r²SCAN+rVV10 gives rock-salt MgO with 2 Be for Mg in 16 formula units (one quasi-random cell, stress-free) (remark: not checked against measurements) a ΔE vs. 0.875 rocksalt MgO + 0.125 wurtzite BeO of 184.1 meV per formula unit.